Formula & Symmetry & Theory & Remark & Formation energy referenced to the I-42d phases of AgAlTe2 and CuAlTe2 [meV per atom] \\
\hline
CuAgAl2Te4 & I-4, no. 82 & HSE06 & doubtful: it includes the strain energy of another functional's geometry & 6.176 \\